First-principles data

[r2SCAN meta-GGA] iridium germanide Ir₃Ge (#221), constrained to the Ni₃Ge lattice: bulk elastic modulus = 928 GPa
[PET-OMAD-S+D3(BJ) (machine-learned potential)] ordered BaSe₀.₈Te₀.₂ (#87): bulk elastic modulus = 41 GPa
[PET-OMat-S (machine-learned potential)] ordered Sb₂S₀.₅Se₂.₅ (#12): bulk elastic modulus = 24 GPa
[r2SCAN meta-GGA] ordered W₀.₅Mo₀.₅N (#187), constrained to the NbMoN₂ lattice (remark: doubtful: the result may have an error that comes from the set-up or the analysis): bulk elastic modulus = 330 GPa
[MACE-MPA-0 (machine-learned potential)] intermetallic TaMnRh₆ (#123): bulk elastic modulus = 241 GPa
[PET-OMat-S (machine-learned potential)] intermetallic Sc₅NiAg₄ (#123): bulk elastic modulus = 84 GPa
[EAM (force field)] intermetallic Ag₉Au (#83): bulk elastic modulus = 104 GPa
[optB88-vdW] CsGeI₂Br (#47): bulk elastic modulus = 20 GPa